Computed values

r²SCAN+rVV10 predicts that Mo_4/SiO₂(101) (α-cristobalite, 2.4 OSiMe3 nm⁻², 2.4 OH nm⁻²) (remark: this method missed its lab check; reactions weren't searched for, so a lower one may exist) has an energy of a surface-bond-breaking form relative to the ground-state intact form of -2.67 eV.